{"formula": "Ta3P5", "sg": "Cmcm, No. 63", "case": "(010) biaxial strain, ε∥ = +3%, ε⊥ = 0", "xc": "PET-MAD-S 1.6 (machine-learned potential)", "min. optical phonon freq. at Γ (imag. as negative) [cm⁻¹]": 32.94}
{"formula": "LuAlTa2O8", "sg": "Imm2, No. 44", "xc": "PET-OMat-S (machine-learned potential)", "min. optical phonon freq. at Γ (imag. as negative) [cm⁻¹]": 40.76}
{"formula": "Co2PdSi2", "sg": "P4/mbm", "xc": "SevenNet-0 (machine-learned potential)", "min. optical phonon freq. at Γ (imag. as negative) [cm⁻¹]": 71.80}
{"formula": "Pt5Pd", "sg": "Cmmm, No. 65", "case": "sheared by +4.5% between the [001] and [100] axes", "xc": "PET-MAD-S 1.6 (machine-learned potential)", "min. optical phonon freq. at Γ (imag. as negative) [cm⁻¹]": 91.92}